DFT results

## trigonal TaTi2SnSe8 (P3m1), Bi incorporated on the Ti sublattice (Bi_Ti) (site 2 of 2), 16.7% Bi-doped
HSE06+D3(BJ) results
density of states N(E) averaged over approximately EF ± 0.4 eV: 0.207 states/eV per atom

## Ba5Sr4 (I4/mmm), neutral Ba vacancy (next to 8 Ba), 27-atom cell
r2SCAN results
density of states N(E) averaged over approximately EF ± 0.4 eV: 1.525 states/eV per atom